DFT results

Calculations on Sr2HfZrO6 in P4/mmm (on the lattice of Ba2HfZrO6) with PBEsol yield a calculated band gap of 3.34 eV.